[PBEsol] Sr2Mn2CP2 (space group C2/m, No. 12): formation energy per atom = -0.67 eV/atom
[r²SCAN+D3(BJ)] LiYI4 (space group P-1, No. 2): formation energy per atom = -1.80 eV/atom
[PBEsol] Pd7GeSi6 (space group P4/mmm, No. 123): formation energy per atom = -0.37 eV/atom
[PET-OMat-S (machine-learned potential)] W2IrPtNi2 (space group P4mm): formation energy per atom = -0.04 eV/atom
[LDA] C6F6 (space group P21/c) (remark: doubtful: it includes the strain energy of another functional's geometry): formation energy per atom = -0.94 eV/atom
[r2SCAN] SiSe (space group F-43m, No. 216) (remark: doubtful: it includes the strain energy of another functional's geometry): formation energy per atom = 0.52 eV/atom
[SevenNet-0 (machine-learned potential)] Cs2KInH4 (space group Cm, No. 8): formation energy per atom = -0.16 eV/atom
[optB88-vdW] SnGeSe2 (space group C2/m) (remark: doubtful: it includes the strain energy of another functional's geometry): formation energy per atom = -0.35 eV/atom